Calculated properties

r2SCAN predicts that tetragonal TiRhAg2 (#139) (at a pressure of 1.5 GPa) (remark: doubtful) has a frequency of the lowest Γ-point optical mode (negative values denote imaginary frequencies) of 52.08 cm^-1.